Simulation summary

At the r²SCAN+D3(BJ)-ATM level, a neutral native phosphorus interstitial (P_i) in CaO8P2Ti [C2/m] (relative to the pure elements, supercell of 36 atoms) (remark: doubtful: it includes the strain energy of another functional's geometry) shows a formation energy of 3.53 eV.
At the optB86b-vdW level, the point defect $\mathrm{Se_{Pb}}^{0}$ (site 5 of 5) in Mg$_{2}$Pb$_{5}$S$_{5}$Se$_{2}$ [Cm, #8] (42-atom supercell, elemental reference states) (remark: doubtful: it includes the strain energy of another functional's geometry) shows a formation energy of 2.37 eV.
At the DFT (PBEsol) level, the point defect $\mathrm{Al_{i}}^{0}$ in Ga$_{6}$AlPAs$_{6}$ [R3m, #160] (42-atom supercell, elemental reference states) shows a formation energy of 2.95 eV.
At the DFT (r2SCAN) level, a neutral N interstitial in Sc3GeN2 [P63/mmc] (36-atom cell, from the pure elements) shows a formation energy of -0.05 eV.
According to hybrid DFT (HSE06), a neutral Ta-on-Ir antisite in Hf2TaIr [P4/mmm] (32-atom cell, from the pure elements) (remark: doubtful: it includes the strain energy of another functional's geometry) has a formation energy of 3.12 eV.
At the DFT (PBEsol) level, the point defect $\mathrm{N_{i}}^{0}$ in CaY$_{2}$SnN [P4/mmm, #123] (30-atom supercell, elemental reference states) shows a formation energy of -1.47 eV.
According to PET-OMat-S+D3(BJ) (machine-learned potential), the point defect $\mathrm{V_{N}}^{0}$ (site 7 of 8) in ordered In$_{0.125}$Ga$_{0.25}$Al$_{0.625}$N [P3m1, #156] (64-atom supercell, elemental reference states) has a formation energy of 3.94 eV.
At the DFT (PBEsol) level, a neutral N interstitial in Hf3Zr3Ti2N8 [Cm] (48-atom cell, from the pure elements) shows a formation energy of 2.87 eV.